First-principles data

With HSE06@PBE, we obtain for AlGa₂NP₂ (100) in Imm2 (5.4 Å slab) an ionization potential of 5.49 eV.